Calculated properties

Calculations on rhombohedral GaLi6Si in R3m with r2SCAN meta-GGA (remark: the magnetic order is undecided) yield a largest atomic moment of 0.04 μB, a magnetisation of 0.04 T, a size of the spin polarisation at Fermi level of 28 % and a lead of parallel spins over the best other order of 3 meV per magnetic atom.